According to r2SCAN+rVV10, monoclinic FrBaTaS4 [P2_1/m, monoclinic] has a hole mass (along b) of 0.66 m_e, a hole mass (at 2° from a) of 3.2 m_e and a hole mass (at 2° from the normal to the ab plane) of 26 m_e.
According to r2SCAN+rVV10, monoclinic InGaSe3 [Cc, monoclinic] has a hole mass (at 2° from the normal to the ab plane) of 0.25 m_e, a hole mass (at 2° from a) of 2.2 m_e and a hole mass (along b) of 2.4 m_e.
According to r2SCAN+rVV10, orthorhombic B3N3H6Cl6 [Pnma, orthorhombic] has a hole mass (along c) of 4.8 m_e, a hole mass (along b) of 5.8 m_e and a hole mass (along a) of 44 m_e.
According to r2SCAN+rVV10, monoclinic CdSbP [C2, monoclinic] has a hole mass (at 6° from c) of 0.062 m_e, a hole mass (at 6° from the normal to the bc plane) of 0.78 m_e and a hole mass (along b) of 3.4 m_e.
At the r2SCAN+rVV10 level, triclinic C12H17Cl3N2Pd [P-1, triclinic] shows a hole mass (at 12° from the normal to the bc plane) of 28 m_e.
According to DFT (r2SCAN), monoclinic Ga3AlN4 [Pm, monoclinic] has a hole mass (along b) of 1.1 m_e, a hole mass (along c) of 1.8 m_e and a hole mass (along a) of 2.2 m_e.
At the r2SCAN+U+rVV10 level, monoclinic RbCoFeCl6 [C2, monoclinic] shows a hole mass (along b) of 3.9 m_e and a hole mass (along a) of 4.7 m_e.
At the r2SCAN+U+rVV10 level, monoclinic VF4 (vanadium tetrafluoride) [C2/m, monoclinic] shows a hole mass (along b) of 2.8 m_e.